crystal	space group	system	theory	result
Mg4AgCu (1 0 0) surface	I422	13.0 Å thick film	HSE06	calculated band gap 0.00 eV
YSc2N (11-20) surface	R-3m	6.5 Å thick film	r2SCAN	mean distance to the nearest neighbour 2.400 Å; distance between the film's outermost nuclei 5.278 Å; shortest distance between two atoms 2.021 Å
Al4CS4	Cmc21	-	PBEsol	mean electron effective mass 0.32 electron masses
BaAuZnGa2	I-4m2	-	r2SCAN	lattice constant a 4.622 Å; lattice constant c 10.53 Å; density 7.959 g/cm³; mean distance to the nearest neighbour 2.818 Å; shortest distance between two atoms 2.647 Å
CuSn2SeS3	R-3m	neutral carbon at an interstitial site, relative to the pure elements, supercell of 28 atoms	r2SCAN	formation energy 2.77 eV
Hf4TiN4	I4/m	-	PET-MAD-S 1.6 (machine-learned potential)	elastic constant C44 120.4 GPa; Poisson's ratio (Hill average) 0.230; longitudinal speed of sound in a polycrystal 5.722 km/s; transverse speed of sound in a polycrystal 3.388 km/s; elastic Debye temperature 482.3 K
ScAgSe2 (10-10) surface	P-3m1	6.7 Å thick film	LDA	ionization potential 5.77 eV
Pd3Ag4	Immm	(010) surface, 4.0 Å film	HSE06	work function 4.42 eV